First-principles data

rhombohedral Ag2 Ga1 Sr1 in R-3m, no. 166, +0.8% [1-100] uniaxial strain
functional: r2SCAN+D3(BJ)-ATM
average DOS within approximately ±0.2 eV of the Fermi level: 0.468 states/eV per atom
avg. Fermi velocity v_F: 7.036 10⁵ m/s
energy difference ΔE with respect to the unstrained lattice: 0.330 meV atom⁻¹
uniaxial stress σ (positive in tension): 0.622 GPa

monoclinic Al5 Ti1 in Cm, no. 8
functional: HSE06
average DOS within approximately ±0.2 eV of the Fermi level: 0.363 states/eV per atom

orthorhombic C3 Si5 in Amm2, no. 38
functional: PBEsol+D3(BJ)
average DOS within approximately ±0.2 eV of the Fermi level: 0.247 states/eV per atom

cubic Ta3 Te1 in Pm-3n, no. 223
functional: HSEsol
average DOS within approximately ±0.2 eV of the Fermi level: 0.426 states/eV per atom